DFT results

a single Cu adatom at an A step (with a square microfacet) of Hf(0001) by transition-state theory on RPBE with PBEsol's prefactor (remark: the same calculation in r2SCAN+rVV10 missed its lab check on barriers; the slab's magnetism may be an artefact) => hop frequency per pathway on the terrace at 25 °C 5.3e+09 s⁻¹, hop frequency per pathway on the terrace at 100 °C 1.8e+10 s⁻¹, hop frequency per pathway on the terrace at 250 °C 6.8e+10 s⁻¹